Simulation summary

cubic Cd$_{2}$YNbO$_{6}$ in Fm$\bar{3}$m by LDA -> formation energy -2.13 eV/atom